At the ωB97X-D3(BJ) level, gaseous PbMe⁻ (triplet, anion of: methyllead) shows a distance between Pb and C of 2.347 Å.